{"compound": "galena (PbS)", "space_group": "Fm-3m", "system": "Au on Pb's site", "method": "HSE06", "distance between Au and its nearest neighbor S in the -1 charge state [Å]": 2.32, "distance of the Au atom from the lattice site, charge -1 [Å]": 1.41}